First-principles data

We ran r2SCAN+rVV10 on the etch step (*O)3SiF + H2O(g) → (*O)2SiF(OH) + *OH (H2O breaking the Si-O back bond; biaxially strained by -4%) on α-cristobalite SiO₂(101) slab terminated by 4.9 single Si–OH groups per nm² of surface (1.50 nm² supercell) and found that its theoretical electronic band gap of the thin slab prior to the step, with surface states included is 6.84 eV, its theoretical E_gap (thin slab, incl. surface states, TS) is 6.79 eV and its theoretical energy gap Eg of the thin slab with its surface states after reaction, before product desorption is 6.92 eV.

We ran r2SCAN+rVV10 on the etch step (*Ge)GeF3 + HF(g) + H2O(g) → *GeH + GeF4(g) + H2O(g) (HF breaking the last Ge-Ge back bond, with H2O as the proton's relay; once the site has reacted with 2 HF) on Ge(111) with a monolayer of H (one on each outermost Ge atom) (1.25 nm² supercell) (remark: its k-points omit Γ, so the gap may be too wide; may include the relief of strain in an etched pit; other bonds change too; the product probably lies well above its usual form) and found that its theoretical thin-slab band gap including surface states after the reaction step and removal of any gaseous product is 1.44 eV.